| crystal | space group | method | net magnetic moment μ [μ_B/atom] |
|---|---|---|---|
| Na₂TiO₂F | #12 | r2SCAN+U | 0.00 |
| AmS2I2 | P-1 | r2SCAN+rVV10 | 0.00 |
| RbCaCdF₆ | #74 | r2SCAN | 0.00 |
| Y₂AlSi | #11 | r2SCAN | 0.00 |
| Sr8InGa2 | Imm2 | r2SCAN | 0.09 |
| VO(SO₄)·6H₂O | #2 | r2SCAN+U+rVV10 | 0.04 |
| Mg₅MnCl₁₂ | #12 | r2SCAN+U+rVV10 | 0.28 |
| Mn₃VS₆ | #146 | r2SCAN | 1.40 |